Computed values

[LAK on r2SCAN geometries] a-Ga-Zn-O (cation ratio Ga:Zn = 1:2), O atom (bonded to 2 Ga and 1 Zn; 2.71 Å from the defect) at interstitial H (charge -1; as a hydroxyl; nearest metals Ga at 2.4 Å, Zn at 2.5 Å, Zn at 2.5 Å, Zn at 2.6 Å and Zn at 3.0 Å) (remark: such values missed their lab check; a learned potential made the glass; it may ionize in a larger cell; metals trap two of the electrons, and in HSE06 such forms are almost never as stable as charge +1): ¹⁷O NMR quadrupolar coupling parameter C_Q = 4.77 MHz